| Crystal | Symmetry | Case | Functional | Remark | Result |
|---|---|---|---|---|---|
| V2MoC2 | Cmc2_1, No. 36 | - | DFT-PBEsol | - | reflectance at 589 nm 51.13 %; refractive index at 589 nm 3.259; extinction coefficient at 589 nm 2.921; refractive index at 193 nm 2.354; extinction coefficient at 193 nm 2.614 |
| MnAu9Cu2 | P4/mmm, No. 123 | pressure: 10 GPa | DFT (r2SCAN) | - | density of states within about 0.4 eV of the Fermi level 0.312 states/eV per atom; spin polarisation near the Fermi level -19.96 %; largest spin moment on one atom 4.252 μB |
| Ca2Mg5Si3 | P4mm | - | DFT (r2SCAN) | - | density 2.101 g/cm³; mean distance to the nearest neighbour 2.740 Å; lattice constant a 4.365 Å; lattice constant c 11.86 Å; mean distance from the Ca site to its first shell of neighbours 3.423 Å |
| copper molybdate-III | - | (001) biaxial strain, ε = -2% | AM05 | - | net magnetic moment 0.0 μB per atom |
| Mn5Fe3 | Cmmm, No. 65 | - | MACE-MPA-0 (machine-learned potential) | - | lowest optical phonon at the zone centre (negative if imaginary) 46.28 cm⁻¹ |
| Ga2BN3 | Imm2, No. 44 | pressure: 2.5 GPa | revTPSS | - | hole mass (harmonic mean over directions) 0.460 m_e |
| C10H10Br2O2 | Cc, No. 9 | pressure: 2 GPa | r2SCAN+rVV10 | doubtful | mean electron effective mass 2.31 electron masses |
| K2BaIrO4 | I-4m2, No. 119 | (001) biaxial strain, ε = +1% | DFT-PBEsol | - | calculated band gap 0.4 eV |
| IrCo2Cu2Al | Imm2 | at 3 GPa | DFT-PBEsol | - | volume 12 Å³ per atom |
| Mn3AlB4 | Pmmm | - | DFT (LDA) | - | volume 8 Å³ per atom |
| Se2S | P1, No. 1 | - | N12-SX | - | calculated band gap 2.5 eV |
| KBiSSe | R3m, No. 160 | R3m-type order, 50% pairs of dissimilar atoms | PET-OMAD-S+D3(BJ) (machine-learned potential) | - | bulk modulus 42 GPa |
| CaTaNO2 | I4/mcm, No. 140 | - | hybrid DFT (HSE06) | doubtful: it includes the strain energy of another functional's geometry | formation energy -2.5 eV per atom |
| Cr6Al2GaB6 | C2/m, No. 12 | - | DFT-PBEsol | - | density of states within about 0.4 eV of the Fermi level 0.596 states/eV per atom |
| W2Co3Cu | R-3m, No. 166 | lattice parameters set to Nb2Co3Cu values | DFT (r2SCAN) | - | mean distance to the nearest neighbour 2.492 Å; mean distance from the W site to its 16 nearest neighbours 2.819 Å |
| K3CeP2S8 | P2_1/c, No. 14 | - | DFT (LDA) | - | net magnetic moment 0.1 μB per atom |
| ZrTiCo2 | Fm-3m, No. 225 | (111)-plane biaxial strain: -2.4%, cell clamped out of plane | WC | - | net magnetic moment 0.3 μB per atom |
| Ru4IrPtNi2Al8 | Fmm2, No. 42 | - | DFT-PBEsol | - | volume 13 Å³ per atom |
| MgLa3Ru | Pm-3m, No. 221 | - | DFT (r2SCAN) | - | volume 34 Å³ per atom |
| ZrIrNiSn | R3m, No. 160 | [11-20] axis strained uniaxially by +2.4% | hybrid DFT (HSE06) | - | density of states within about 0.2 eV of the Fermi level 0.546 states/eV per atom; mean Fermi velocity 4.454 10⁵ m/s |
| Zn2SbFe3O8 | R-3m, No. 166 | - | hybrid DFT (HSE06) | - | formation energy -1.6 eV per atom |
| Ti2HfVN4 | R3m, No. 160 | (0001) biaxial strain, ε = -1.5% | DFT (r2SCAN) | - | density of states within about 0.2 eV of the Fermi level 0.487 states/eV per atom; energy relative to the unstrained cell 7.802 meV/atom; mean in-plane stress, positive in tension -8.275 GPa |
| Pb2GeMgTe4 | Cmmm, No. 65 | pressure: 2 GPa | hybrid DFT (HSE06) | doubtful: the gap is so narrow that the bands may be crossed or inverted | calculated band gap 0.1 eV |
| MgGa2O4 (magnesium gallate) | Pnma, No. 62 | +1.12% shear, axes [100] and [010] | DFT (r2SCAN) | - | mean distance to the nearest neighbour 1.976 Å; shortest distance from O to its first shell of neighbours 1.909 Å; longest distance from O to its first shell of neighbours 2.332 Å |